First-principles data

According to HSEsol, Ti₂Pd (Fmmm) has a density of states within about 0.4 eV of the Fermi level of 0.504 states/eV per atom.

According to HSE12s, Nb₅Fe (C2/m) has a density of states within about 0.4 eV of the Fermi level of 0.826 states/eV per atom, a spin polarisation near the Fermi level of -4.93 % and a largest spin moment on one atom of 3.419 μB.

At the r²SCAN level, Ga₈N₃As₄Sb (P3m1) shows a density of states within about 0.4 eV of the Fermi level of 0.091 states/eV per atom.

At the GGA-PBEsol level, Fe_{Cu} in RhCuSe₄ (P2/m) (1 out of 4) (remark: doubtful: this method may have relaxed the cell to another structure than the given one) shows a density of states within about 0.4 eV of the Fermi level of 0.434 states/eV per atom, a spin polarisation near the Fermi level of -25.80 %, a net spin moment of the cell of 1.314 μB and a largest spin moment on one atom of 1.380 μB.

At the r2SCAN-L level, Nb₃Te (Pm3̄n) shows a density of states within about 0.4 eV of the Fermi level of 0.531 states/eV per atom.

At the OFR2 level, Hf substituting for Zr (site 2 of 3) in Zr2S3 (R-3) (1 in 16) shows a density of states within about 0.4 eV of the Fermi level of 0.443 states/eV per atom.

According to HSE06, Mg_{Zn}⁰ in ordered Mg₀.₅Zn₀.₅Pd (I4/mmm) (32-site supercell) has a density of states within about 0.4 eV of the Fermi level of 0.215 states/eV per atom.

At the LDA level, Mg substituting for Ti in TiSi2 (P3212) (1 in 9) shows a density of states within about 0.4 eV of the Fermi level of 0.413 states/eV per atom.